Calculated properties

[hybrid DFT (HSE06)] Si(001)/SiO2/Hf0.5Zr0.5O2 stack, Si atom (bonded to 4 O at 1.60 to 1.68 Å; 2.6 Å into the amorphous SiO2 from the SiO2/Hf0.5Zr0.5O2 interface nearest the channel's lower face) in a stack (remark: one small model of the interface): ground-state IAO charge of Si = 1.83 e
[transition-state theory on r²SCAN+rVV10] bare molybdenum(110), reaction EtOH → OEt* + H* (by O-H scission; EtOH = ethanol), 1.12 nm² cell, gas at 10 Pa (remark: this method missed its lab check on sticking probabilities): Arrhenius activation energy at 250 °C, relative to the adsorbed state = 0.10 eV, log10 of the forward prefactor in s⁻¹ at 250 °C, with the adsorbed state as the initial state = 13.0, log10[k(250 °C)/s⁻¹] for the adsorbed precursor state reacting = 12.0, log10 of the reverse rate constant in s⁻¹ at 250 °C = -4.7, log10 of the reaction probability at 250 °C = 0.0